Computed values

Task: estimate the HSE06 on r2SCAN geometries result for an O atom (bonded to 2 In and 1 Ga at 1.84 to 2.16 Å) in reduced-density amorphous InGaZnO₄ (ρ = 4.75 g cm⁻³) (quenched structure 3, no defects) (remark: such values missed their lab check; a learned potential made the glass).
Answer: quadrupole coupling C_Q of ¹⁷O 6.16 MHz